* SiO2, (001) film, about 9 Å thick, with Se for the outermost O: rev-vdW-DF2 EA 4.28 eV
* InGaTe5 [I-4], (100) slab, 11.9 Å thin film: DFT-LDA EA 4.59 eV
* Ta2O5 [Cmmm], (100) slab, 9.7 Å thin film: HSE06@PBE EA 3.23 eV [lab value: Ta2O5 (phase not stated): electron affinity = 3.3 eV]
* SnGePBr, ultrathin sheet: HSEsol EA 4.28 eV
* CsI3 [Pnma], (001) slab, 15.7 Å thin film: r2SCAN meta-GGA EA 4.04 eV
* Nb4CrN5 [I4/mmm], (110) slab, 8.6 Å thin film: vdW-DF-cx (remark: not the ground state) near-Fermi-level density of states (DOS, window half-width ≈ 0.2 eV) 0.459 states/eV per atom, spin polarization near the Fermi level 4.55 %, largest on-site spin moment 2.538 Bohr magnetons
* InGa3Al4P6As2 [Pm]: GFN1-xTB (tight binding) arithmetic mean of the Voigt and Reuss shear moduli 31.36 GPa, VRH-averaged elastic modulus E 81.57 GPa, frequency of the highest optical mode at Γ in the computed cell 397.4 cm-1, energy relative to the composition-weighted average of Ga2Al2P3As and In2Al2P3As in their Pm forms -37.25 meV/atom
* ThCoSi3 [I4mm], (100) surface, 8.3 Å film: r2SCAN+rVV10 E_vac − EF 3.92 eV